Simulation summary

PBEsol Born charges predicts that the cell's unreacted Si-H bonds (14, held in place) around the step Cl* + H* → HCl(g) (with one atom from each of two neighbouring top atoms that aren't dimerised (SiH-Cl and SiH-H); each site atom also has an outer H) on Si(001)-(2×1) slab with the remaining surface sites passivated by hydrogen (simulation cell of 2.4 nm²) (remark: not checked against measurements; rough, from few k-points) has a summed IR stretch intensity (before the step, E ⊥ surface) of 169 km/mol.
PBEsol Born charges predicts that the cell's unreacted O-H bonds (2, held in place) around the step O-H* + SiMe3(NMe2) → O-SiMe2(NMe2)* + CH4 on amorphous SiO2 with 4.1 OH per nm² (1.5 nm² cell) (remark: not checked against measurements; one small patch, and a learned potential made the glass; rough, from few k-points) has a summed IR stretch intensity (before the step, E ⊥ surface) of 23 km/mol.
PBEsol Born charges predicts that the cell's unreacted Ge-H bonds (6, held in place) around the step Ge-H* + HfCl4 → Ge-HfCl3* + HCl on H/Ge(100)-(2×1) at 1 ML coverage (one H on each dimerized Ge) (simulation cell of 1.3 nm²) (remark: not checked against measurements; the product may have lower forms; rough, from few k-points) has an integrated molar absorption coefficient summed over their IR stretching bands (after the step, field normal to the surface) of 80 km/mol.
PBEsol Born charges gives the cell's unreacted Ge-H bonds (3, held in place) around the step Si-H* + HfCl4 → Si-HfCl3* + HCl on H-passivated Si0.5Ge0.5(100)-2×1 surface with one H atom per dimer atom (simulation cell of 1.2 nm²) (remark: not checked against measurements; one random arrangement of the alloy; rough, from few k-points) a summed IR stretch intensity (before the step, E ⊥ surface) of 77 km/mol.